DFT results

Pa2CH2 in P-3m1, No. 164 was studied in r²SCAN, where its band centre from the Fermi level (filled shells, H 1s) equals -5.27 eV.

Al4Ga3AuLa2 in P-4m2, No. 115 was studied in r²SCAN, where its reflectance (450 nm) equals 57 %, its reflectance (550 nm) equals 60 %, its reflectance (633 nm) equals 61 % and its reflectance (650 nm) equals 61 %.